Calculated properties

| Formula | Space group | System | Theory | Remark | Result |
|---|---|---|---|---|---|
| CoSnF6 | R-3 | (0001) surface, ending in half a plane of Co over 3 F, from the bulk band edges | r²SCAN+U | - | electron affinity 5.66 eV |
| stannite Ag2CdS4Sn | - | (103) facet, terminated by Ag over S, from the bulk band edges | HSE06 | - | ionization potential 6.18 eV |
| HfZrO4 | P-4m2 | (001) surface, ending in O over Hf and, on the other side, ending in O over Zr | r²SCAN | - | mean surface energy 1.42 J/m²; filled surface states above valence top 0.76 eV; empty surface states below conduction bottom 0.30 eV; mean tensile surface stress averaged over directions 2.2 N/m |
| monoclinic BiO6ScSr2 | P21/c | Eu_Sr, under the most favorable growth conditions for the defect | r²SCAN with HSE06 band edges | - | formation energy with Fermi level in mid gap -0.12 eV |
| orthorhombic NbPTi2 | Cmcm | (100) facet, terminated by NbPTi2 over NbPTi2 | r²SCAN | - | outer atoms move out from slab middle (Ti) -0.01 Å; outer atoms move out from slab middle (P) 0.09 Å; outer atoms move out from slab middle (Nb) -0.25 Å |
| tetragonal AgFSrTe | P4/nmm | - | r²SCAN | - | energy above hull 0.0 meV/atom; cohesive energy 4.11 eV/atom; density 6.24 g/cm³; formation energy with spin-orbit coupling -2.151 eV/atom |
| tetragonal AgLa3 | P4/mmm | (100) facet, terminated by a half-occupied layer of La over LaAg | r²SCAN | - | tensile surface stress averaged over directions 0.7 N/m |
| orthorhombic H6Li3Rh | Pnma | (001) facet, terminated by H over Li, 2 H and Rh | r²SCAN | - | outer atoms move out from slab middle (H) 0.15 Å |
| Y3Ge5 | Fdd2 | neutral Ge vacancy, site 8a at 0 0 0.44, Ge-rich | r²SCAN | - | unrelaxed formation energy 0.77 eV |
| trigonal CSSeTa2 | P3m1 | - | r²SCAN+rVV10 | - | states at Fermi level with spin-orbit coupling 0.19 per eV per atom |
| tetragonal Bi2BrNdO4 | P4/mmm | v_O | DD-RSH-CAM | further charges may be stable; 4f levels left out | transition level above valence band (+2/+1) 2.65 eV; transition level below conduction band (+2/+1) 0.02 eV; transition level above valence band (+1/0) 2.67 eV; transition level below conduction band (+1/0) 0.00 eV |
| tetragonal Ge2InLa2 | P4/mbm | (210) facet, terminated by a half-occupied layer of In over Ge | r²SCAN | - | work function 3.61 eV |